Simulation summary

[r²SCAN+rVV10] adsorbed Ni atom (Ni_ad) on free-standing monolayer 1T-HfSe2 (remark: the same atoms are lower as another defect; such values missed their lab check): transition level above valence band (+1/0) = 0.04 eV, transition level below conduction band (+1/0) = 0.91 eV, transition level relative to the vacuum level (+1/0) = -5.86 eV
[PBEsol ΔSCF on r²SCAN+rVV10 geometries] O-precovered Ru(0001) (0.25 ML, hcp sites, 2×2), surface Ru atom (bonded to 9 Ru, and to N of the adsorbate; 1.1 Å below the adsorbate-free surface's top heavy atom) beside intact adsorbed NF3, adsorbate coverage of 0.99 per nm² (remark: its lab check passed, but had no case like this; at best metastable, as a reacted form is lower): core-level Ru 3d5/2 binding energy (from the Fermi level, calibrated to one measured line) = 279.68 eV, core-level Ru 3d5/2 binding-energy shift (relative to the substrate's own line) = -0.31 eV